When Ge (Fd-3m) with Bi on 3.12% of the Ge sites (1.4×10²¹ cm⁻³) (periodic array of neutral dopants, at the undoped r2SCAN lattice, conduction band edge taken at L) is calculated with r2SCAN (remark: not checked against measurements), the change from spin-orbit coupling in the Fermi level's depth in the band (undoped host with as many electrons in rigid bands) is 0.000 eV.
When an isolated neutral N–Ca atom pair (lowest electronic state found, classical scattering by the repulsive part of the potential, Ca striking N at rest, by laboratory energy) is calculated with scalar-relativistic r²SCAN (remark: not checked against measurements), the nuclear stopping cross section (at 386 eV) is 297 eV Å².
We ran PBEsol on Zn on a lattice site in hcp ruthenium metal (P6₃/mmc, no. 194) (remark: this method missed its lab check) and found that its lowest principal value of the elastic dipole (positive if it expands the crystal) is -0.3 eV, its middle principal value of the elastic dipole (positive if it expands the crystal) is -0.3 eV and its highest principal value of the elastic dipole (positive if it expands the crystal) is 2.4 eV.
When the reaction O-H* + HfCl4 → O-HfCl3* + HCl at a full inhibitor layer of butylphosphonic acid (bound by BuPO3H2 + OH* → PC4H10O3* + H2O; 3.4 per nm²), less one molecule per cell, on amorphous MoO3 with 4.1 OH per nm² (a model of molybdenum's native oxide) (1.46 nm² cell, gas at 10 Pa) is calculated with transition-state theory on HSE06-D3(BJ)//r²SCAN+rVV10 (remark: not checked against measurements; from a constrained structure, not a true saddle; one patch of a glass that a learned potential made; the reference layer relaxed to a lower form; with estimated vibrations), the Arrhenius activation energy of the reaction from the adsorbed state (250 °C) is 0.65 eV, the log10 of the rate constant of the reaction from the adsorbed state in s⁻¹ (250 °C) is 6.8 and the log10 of the reaction probability per collision (250 °C) is -0.1.
When a Si atom (in C6H19N2Si, which has no bond to the surface; bonded to 2 N and 2 C) of reacted SiMe2(NMe2)2 (turned into C6H19N2Si (with H from the slab, with no bond to the surface)) on surface-hydroxylated anatase TiO₂(001) (4.7 OH_t/nm²) (coverage 0.78 per nm²) is calculated with PBEsol ΔSCF on r²SCAN+rVV10 geometries (remark: not checked against measurements; the real surface's full reconstruction is left out; other products may be lower), the core-level Si 2p3/2 binding-energy shift (relative to Si bonded to 2 N and 2 C in gaseous SiMe2(NMe2)2) is 1.40 eV.
When CN on Si-terminated RhSi(011) (MnP prototype, axes b < a < c) is calculated with r²SCAN+rVV10//rev-vdW-DF2 (remark: the same calculation in rev-vdW-DF2 missed its lab check), the formation energy (against CH4(g), NH3(g) and H2(g)) is 2.78 eV.
We ran B3LYP-D4/C-PCM on the TS2 structure on the In–Sb cleavage pathway of In(OH)₂(H₂O)-SbH₂ (a molecular model of InSb) reacting with HBr in water (3 further explicit waters, etchant at 1 mol/L, its parts already together, direct path with no adduct; at this point: In-Br forms and In-Sb breaks) and found that its In-Sb distance (bond to the leaving group) is 2.887 Å, its magnitude of the imaginary frequency is 47 cm-1, its In-Br distance (forming bond) is 3.577 Å and its angle between the forming bond and the bond to the leaving group is 160 degrees.
When the gas-phase reaction RhCl(PF3)2 → RhCl(PF3) + PF3 is calculated with a collision-limit estimate on CCSD(T)//PBE0-D3(BJ) with Lindemann falloff (remark: not checked against measurements; spin-orbit coupling is treated only roughly; a ground state's spin is unsure; the products need a change of spin), the log10 of an upper bound on the rate constant in s⁻¹ (300 °C, in 100 Pa of N2) is 0.0.